rev-vdW-DF2 run on PhSH adsorbed on Ru(0001), with a quarter layer of O in hcp hollows (2×2), non-dissociative adsorption, θ = 0.99 nm⁻² (remark: at best metastable, as a reacted form is lower in r2SCAN+rVV10) finished: shortest bond from adsorbate S to surface Ru = 2.42 Å